First-principles data

Calculations on a neutral missing As atom (V(As)) (site 4 of 5) in In2Al5P2As5 in Cm, No. 8 (42-atom cell) with DD-RSH-CAM yield a max. atomic spin moment m_s of 0.049 μ_B.
With BEEF-vdW, we obtain for the (001) NiFe surface in I4_1/amd, No. 141 (12.4 Å film) a max. atomic spin moment m_s of 3.010 μ_B.